## V3OF11 (Pc)
r²SCAN+U+rVV10 results
magnetic moment: 0.00 μ_B/atom

## Y2RhCu3Ge4 (P-4m2)
r2SCAN results
occupation n_4d per Y atom: 2.1
centre of gravity of the occupied Y 4d states with respect to the Fermi energy: -2.72 eV
occupation n_4d per Rh atom: 8.4
centre of gravity of the occupied Rh 4d states with respect to the Fermi energy: -2.75 eV
occupation n_3d per Cu atom: 9.7
centre of gravity of the occupied Cu 3d states with respect to the Fermi energy: -3.78 eV

## CsAgAu$_{2}$Se$_{2}$ (C2/m, #12)
r²SCAN+rVV10 results
average electron effective mass: 0.39 m_0

## ScGa$_{3}$Al$_{2}$ (Cmmm, #65)
r2SCAN results
size of the Al NMR quadrupolar coupling C$_{Q}$: 2.89 MHz
maximum aluminum nuclear quadrupole resonance (NQR) frequency: 0.797 MHz

## Rh$_{2}$ZrGa (Fm-3m, #225)
r2SCAN results
PDOS(E$_{F}$) of rhodium 4d orbitals per eV per atom of Rh: 0.94
PDOS(E$_{F}$) of zirconium 4d orbitals per eV per atom of Zr: 0.47
PDOS(E$_{F}$) of gallium 4s orbitals per eV per atom of Ga: 0.022
PDOS(E$_{F}$) of gallium 4p orbitals per eV per atom of Ga: 0.51

## LaPdGe (P-6m2, #187)
r2SCAN results
elastic tensor component C$_{11}$: 148 GPa
elastic tensor component C$_{12}$: 95.0 GPa
elastic tensor component C$_{13}$: 73.9 GPa
elastic tensor component C$_{33}$: 71.8 GPa
elastic tensor component C$_{44}$: 25.0 GPa

## Ba$_{2}$Au$_{3}$In$_{6}$ (P-62m, #189)
r2SCAN results
volume: 27.3 Å3/atom

## Cs$_{2}$NbI$_{2}$Br$_{4}$ (I4/mmm, #139)
r²SCAN+rVV10 results
electron DOS mass m$_{de}$: 1.2 m_0
effective density of states in the conduction band at room temperature: 3.4e+19 cm^-3
separation between the lowest conduction band and the next one of the same spin: 0.05 eV
spin splitting between the conduction band edges: 0.47 eV
effective mass of a hole (m*$_{h}$): 1.6 m_0
valence-band density-of-states effective mass: 0.99 m_0